formula & symmetry & case & method & remark & result & measured \\
\hline
AuTeI3 & C2/m & - & HSE06 hybrid DFT & - & computed least direct gap 1.71 eV & - \\
Pd7Se2 & P21/c & - & r2SCAN meta-GGA & - & density 10.54 g/cm³; energy above competing phases 17 meV/atom; cohesive energy 3.92 eV/atom; states at Fermi level 0.48 per eV per atom & - \\
BeCrVO4 & Pnma & - & r2SCAN meta-GGA & - & computed band gap 0.77 eV & - \\
stannite Cu$_{2}$MnSnSe$_{4}$ & - & - & r2SCAN+rVV10 & - & density 5.48 g/cm³ & density 5.42 g/cm³ (tetragonal, X-ray density) \\
KF·2H2O & P4mm & - & r2SCAN+rVV10 & - & magnetic moment 0.00 μB per atom & - \\
NbMnSi & P-62m & double counting: fixed, kelvin: 600 & PBEsol+DMFT at 600 K with a fixed double counting, paramagnetic & - & paramagnet's gap by DMFT 0.0 eV; mass enhancement by DMFT 3.1; electronic heat capacity coefficient γ by DMFT, per formula unit 25.6 mJ/(mol K²); paramagnet's largest lasting local moment along one axis by DMFT 1.6 μB; largest instantaneous local moment along one axis by DMFT 2.45 μB & - \\
ordered ZrI$_{0.5}$Br$_{1.5}$ & Pm & - & r2SCAN+rVV10 & - & formation energy -1.37 eV per atom & - \\
SrIr$_{3}$Si$_{2}$ & P6/mmm & - & r2SCAN meta-GGA & - & magnetic moment 0.00 μB per atom & - \\
Cs$_{2}$SnO$_{2}$S & Cmcm & - & DFT (PBE) & - & formation energy -1.42 eV per atom & - \\
Ga$_{2}$SeS$_{2}$ & Imm2 & - & DFT (PBE) & - & volume 23.9 Å³ per atom & - \\
NaCo3O6·2H2O & C2/m & - & r2SCAN+U & - & density 3.88 g/cm³; energy above competing phases 95 meV/atom & - \\
Nd$_{2}$TiNb$_{2}$O$_{10}$ & P2$_{1}$/c & - & r2SCAN+rVV10 & 4f moments left out & magnetic moment 0.00 μB per atom & - \\
Na2MnTe2 & Ibam & - & HSE06 hybrid DFT & - & formation energy -0.96 eV per atom & - \\
YHgBr3 & P-3 & gap: HSE06, wavelength: 589, thickness: 500 & r2SCAN+rVV10 & - & computed Kane energy of the transition across the least direct gap 0.04 eV & - \\
Li2PbTiO4 & I-42m & - & r2SCAN meta-GGA & - & computed least direct gap 3.71 eV & - \\
CeAuIn & P-62m & - & DFT (PBE) & - & shear modulus 28.5 GPa; Young's modulus 75 GPa & - \\
Ba2GaO3Cl & P4/nmm & - & r2SCAN meta-GGA & - & formation energy -2.66 eV per atom & - \\
EuSb3O8 & C2, #5 & - & r2SCAN meta-GGA & - & volume 12.7 Å³ per atom & - \\
CsPdPb & F-43m & - & r2SCAN meta-GGA & - & formation energy -0.16 eV per atom & - \\
SrIr$_{3}$Ge$_{2}$ & P6/mmm & - & r2SCAN meta-GGA & - & magnetic moment 0.00 μB per atom & - \\
NaNiAsO$_{4}$ & R-3 & - & r2SCAN+rVV10 & - & volume 13.1 Å³ per atom & - \\
La$_{2}$SBr$_{2}$ & R-3m & - & HSE06 hybrid DFT & - & computed band gap 0.00 eV & - \\
BePO$_{3}$F & C2/m & - & r2SCAN+rVV10 & - & computed excess of a free layer's least direct gap over its band gap 0.00 eV; depth of a free layer's highest filled level below the vacuum's 8.78 eV; step in the vacuum level across a free layer 0.00 eV; computed excess of a free layer's band gap over the crystal's 0.27 eV; net moment of a free layer 0 μB per nm² & - \\
Heusler ScPt$_{2}$Al & - & - & r2SCAN meta-GGA & - & volume 16.0 Å³ per atom & - \\